Simulation summary

With SCAN, we obtain for IrRuSe4 (#14) (remark: doubtful: it includes the strain energy of another functional's geometry) a formation energy referenced to the Pa-3 phases of RuSe2 and IrSe2 of 3.559 meV per atom.